First-principles data

the gas-phase ligand exchange Mo(N(CH3)2)4 + SiH2I2 → Mo(N(CH3)2)3I + SiH2IN(CH3)2
functional: PW6B95-D3(BJ)//ωB97X-D3(BJ)
remark: not checked against measurements
ΔrH(298 K): -69.2 kJ mol⁻¹

β-Si3N4(0001) with 6.0 NH2 and 6.0 NH per nm², band of the scissor of NH2 bonded to Si (3 modes per cell) at the reacting site before the step N-H* + Ru(EtCp)(dmpd) → N-Ru(EtCp)* + Hdmpd (dmpd = 2,4-dimethylpentadienyl), 1.5 nm² cell
functional: r²SCAN+rVV10
remark: not checked against measurements
IR intensity per cell from the dynamic dipole normal to the surface: 93 km/mol

a-InGaZnO (In:Ga:Zn = 5:1:6), In atom (bonded to 5 O at 2.08 to 2.19 Å) (the lower in coupling of 2 such), defect-free, melt-quenched sample 6
functional: HSE06 on r²SCAN geometries
remark: such values missed their lab check, which had only other elements; a learned potential made the glass
¹¹⁵In NQCC (C_Q): 45 MHz

monoclinic HfO2 (P21/c), Lu on Hf's site next to Ti on Hf's site, charge +1, spin 1, about C1 symmetry, nucleus: O with 2 Hf at 2.13 to 2.21 Å and 1 Lu at 2.30 Å, 5.09 Å from the atom with the most spin
functional: HSE06
p contribution to the site's PAW-sphere spin magnetisation: 0.643 electrons

reaction Rh(C2H4)2(acac)* → Rh(C2H4)2* + acac* on Rh(111) precovered with 10.2 Si per nm², 1.57 nm² cell, acac: acetylacetonate
functional: optB88-vdW//rev-vdW-DF2
remark: the same calculation in rev-vdW-DF2 missed its lab check on clean surfaces' barriers; the saddle has no imaginary mode on a rigid slab; the surface itself rearranges
transition-state energy relative to the gas-phase reactant: -3.73 eV

intermediate in the aqueous cleavage of the Si-Si bond of SiH2(SiH3)-SiH3 (a cluster model of silicon) by HF2⁻, 1 further explicit water, etchant at 1 mol/L, associative path; at this point: adduct
functional: ωB97M-V/SMD//B3LYP-D4
Si–Si(leaving group) Wiberg bond index: 0.98
intrinsic atomic orbital partial charge on the central silicon atom: 0.37 e
intrinsic atomic orbital (IAO) charge of the departing silicon: 0.36 e
WBI(Si–F, new bond): 0.22

α-Al2O3 (R-3c), Ge on Al's site next to N on O's site, charge -1, spin 1/2, about C1 symmetry, nucleus: O with 3 Al at 1.81 to 1.94 Å and 1 Ge at 2.20 Å, 2.2 Å from the atom with the most spin
functional: HSE06
remark: this charge is never the stable one
p contribution to the site's PAW-sphere spin magnetisation: 0.038 electrons

amorphous In-Zn oxide (In:Zn = 2:1), O atom (neighbours Zn at 1.97 Å (which has 4 O), In at 2.02 Å (5 O), Zn at 2.04 Å (5 O); 3.74 Å from the defect) at an O vacancy (charge 0; the missing O was bonded to 1 In and 3 Zn; nearest metals Zn at 1.9 Å, In at 2.2 Å, Zn at 2.3 Å, Zn at 2.3 Å and In at 3.3 Å), 1 eV broadening, energy scale calibrated to ZnO's measured peak
functional: r²SCAN with a full core hole
remark: such values missed their lab check; a learned potential made the glass; includes a lasting rearrangement of the glass
E_onset (O K-edge, σ = 0.25 Mb): 530.79 eV
centroid energy of the O K-edge absorption spectrum between 528 and 548 eV: 538.32 eV
1st peak energy in O K-XANES (of 3 peaks): 532.6 eV
energy of the 2nd of 3 peaks in the O K-edge XANES: 534.9 eV
O K-edge absorption peak energy (3rd of 3 peaks): 541.2 eV

Hf incorporated at one Ru lattice site in the surface plane of RuAl(110) with mixed Al–Ru termination
functional: rev-vdW-DF2
Δz of Hf from the topmost clean-surface atoms (positive outward): 0.01 Å
displacement Δr of Hf from its nominal lattice site: 0.03 Å
nearest Hf–Ru separation: 2.75 Å
nearest Hf–Al separation: 2.78 Å
partial charge on Hf from Bader analysis: 1.10 e
largest shift in a host atom's position: 0.29 Å

(001)-oriented monoclinic HfO2 on amorphous SiO2, Hf atom (bonded to 6 O at 2.04 to 2.31 Å; 2.0 Å from the defect's centre; 3.9 Å into the monoclinic HfO2 from the interface) at an O vacancy (charge -2; 2.5 Å into the monoclinic HfO2 from the interface) in a stack
functional: r²SCAN ΔSCF on HSE06 geometries
remark: atoms' shifts narrowly missed their lab check; one small model of the interface; the frozen core made Hf's shifts 21% too large in test molecules
Hf 4f core-level shift (CLS) referenced to the same atom in the defect-free cell: -2.25 eV

(OH + H)/Si(100)-(2×1) at one pair per dimer with all OH along the same edge of the row, reaction O-H* + Ti(NMe2)4 → O-Ti(NMe2)3* + HNMe2 (first ligand exchange), slab area 1.18 nm² per cell
functional: rev-vdW-DF2//r²SCAN+rVV10
remark: not checked against measurements
energy change on reactant adsorption (adsorbed minus separated): -0.91 eV
energy of the separated products relative to the separated reactants: -1.36 eV
final-state energy with the by-product desorbed, referenced to the isolated reactants (best site found): -1.47 eV
energy of the adsorbed products relative to the separated reactants, prior to desorption: -1.95 eV
desorption energy of the gas-phase product: 0.59 eV

a-In-Ga-O (cation ratio In:Ga = 1:5), O atom (neighbours Ga at 1.85 Å (which has 4 O), Ga at 1.87 Å (3 O), Ga at 1.92 Å (4 O); 2.62 Å from the defect) at an O vacancy holding two H (charge 0; as two H on metals; the missing O was bonded to 3 Ga; nearest metals Ga at 1.9 Å, Ga at 2.0 Å, Ga at 2.1 Å, Ga at 3.7 Å and Ga at 3.9 Å)
functional: LAK ΔSCF on r²SCAN geometries
remark: not checked against measurements; a learned potential made the glass
O 1s BE shift vs. mean O BE of the defect-free film: 0.58 eV

H-terminated Ge(001)-(2×1) except at the reaction site, reaction I* + H* → HI(g) (recombinative desorption) at facing atoms of two dimer rows (Ge-I and Ge-H), periodic surface cell, 2.56 nm²
functional: r²SCAN+rVV10
remark: not checked against measurements
reaction energy with products at infinite separation: 2.71 eV

α-cristobalite SiO2(101) with 4.9 single silanols per nm², etch step (*NH)Si(CH3)3 + H2O(g) → *NH2 + Si(CH3)3(OH)(g) (H2O breaking the last Si-N back bond), 1.63 nm² cell
functional: r²SCAN+rVV10
remark: not checked against measurements
energy change on adsorption of the intact reactant (negative if bound): -0.74 eV
energy of the separated products relative to the separated reactants: 0.07 eV
ΔE on going from isolated reactants to isolated products at the preferred site among those tested: -0.17 eV
ΔE (separated reactants → adsorbed products): -0.61 eV

reaction Ru(cymene)(chd)* → Ru(cyclo[CH2CHCHCHCHCH])(cymene)* + H* on Ru(10-15) precovered with 0.6 cymene per nm², 1.69 nm² cell, chd: 1,3-cyclohexadiene, cymene: p-cymene
functional: harmonic transition-state theory on optB88-vdW//rev-vdW-DF2
remark: the same calculation in rev-vdW-DF2 missed its lab check on clean surfaces' barriers; the barrier may be far too high, as the path may not begin at the reactant's lowest pose; the layer rearranges into a higher form than its reference, and a lower one may exist; the search may have missed a lower arrangement of the layer; may be too fast, as any rise to the separated fragments isn't counted
log10 γ (reaction probability per gas-phase collision with the surface, no blocking by the layer, 300 °C): 0.0

gaseous CoH(iPr-amd), name: (N,N'-diisopropylacetamidinato)hydridocobalt
functional: binary-encounter-Bethe (BEB) theory on Hartree-Fock orbitals with an ωB97M-V threshold
remark: not checked against measurements; its ionization threshold is unsure
Maxwellian-averaged ionization rate coefficient at an electron temperature of 2 eV: 6.3e-16 m³/s
Maxwellian-averaged ionization rate coefficient at an electron temperature of 3 eV: 4.8e-15 m³/s
Maxwellian-averaged ionization rate coefficient at an electron temperature of 5 eV: 3.1e-14 m³/s
Maxwellian-averaged ionization rate coefficient at an electron temperature of 10 eV: 1.7e-13 m³/s